DFT results

With r2SCAN, we obtain for an O atom (bonded to 1 In, 2 Ga and 1 Zn at 1.98 to 2.16 Å) in melt-quenched amorphous InGaZnO₄ (quench rate 270 K/ps) (defect-free, quenched sample 6) (remark: such values missed their lab check; a learned potential made the glass; the sign means little, as η is near 1) a ¹⁷O quadrupole coupling constant (C_Q) of 3.84 MHz and an asymmetry ηQ of the quadrupole coupling tensor of 0.94.